Computed values

Calculations on tetragonal (P42/nmc) ZrO2:Mg with Mg at a cation-site fraction of 6.25% and compensating V_O at an O-site fraction of 3.12% (clamped to the polar phase's (001) plane at -2% biaxial strain, in its own lowest orientation, one quasi-random Zr30Mg2O62 cell) with PBEsol (remark: the same calculation in r2SCAN+rVV10 missed its lab check) yield an energy relative to the monoclinic film of 13.3 meV per formula unit.